zinc-blende InAs, (001) biaxial strain, ε = -4.5% | GFN1-xTB (tight binding) | ΔE vs. the undeformed cell 16.95 meV per atom | direction-averaged in-plane stress σip (positive for tension) -2.249 GPa
In3AlGa2As6 (space group P31m) | PET-OMat-S (machine-learned potential) | bulk modulus B0 51 GPa
TiSnS4, sheet, +2.4% in-plane biaxial strain | GGA-PBE | ΔE vs. the undeformed cell 10.41 meV per atom | mean normal membrane stress (tension positive) 1.777 N/m
ZrHfO4 (space group P4/mmm), constrained to the ZrTiO4 lattice | HSEsol | theoretical Eg^dir 5.069 eV
PtO2, sheet | PW91 | theoretical VBM–CBM gap 1.65 eV
MgCd3ZnTe5 (space group Cm), (001) biaxial strain, ε = -1% | GGA-PBEsol | theoretical VBM–CBM gap 1.01 eV
RuPtIr2Si8 (space group P2/m), under an applied pressure of 2.5 GPa | GGA-PBE | cell length a 6.934 Å | length of lattice vector b 4.066 Å | lattice constant c 6.991 Å | density ρ 8.110 g/cm^3 | average nearest-neighbor distance ⟨dNN⟩ 2.449 Å | mean distance d_avg of the 8 nearest atoms from the Pt site 2.503 Å
PbFe2ZrO6 (space group R3), uniaxial strain ε = +1% along [0001] | GGA-PBE | cell length a 5.445 Å | lattice constant c 14.45 Å | density ρ 6.798 g/cm^3 | average nearest-neighbor distance ⟨dNN⟩ 2.029 Å | shortest Fe nearest-neighbour distance 1.929 Å | longest Fe–neighbour distance in the first coordination sphere 2.168 Å
GeCSi6 (space group Cm), (100) biaxial strain, ε = -3.6% | r²SCAN | longest Si–neighbour distance in the first coordination sphere 2.391 Å | strain component in the direction normal to (100) 1.938 %
WSeO6 (space group Fm-3m) | MACE-MPA-0 (machine-learned potential) | cell volume per atom 12.9 Å³/atom
BiSb3Se3Te3, sheet | GGA-PBEsol | cell length a 4.146 Å | length of lattice vector b 7.182 Å | average nearest-neighbor distance ⟨dNN⟩ 2.858 Å | thickness d from the bottommost to the topmost atom 7.349 Å | shortest Se nearest-neighbour distance 2.707 Å | longest Se–neighbour distance in the first coordination sphere 2.885 Å
BeBrCl (space group Ima2), uniaxial strain ε = -1% along [001] | PBE+D3(BJ) | ΔE vs. the undeformed cell 0.107 meV per atom | uniaxial tensile stress (negative in compression) -0.099 GPa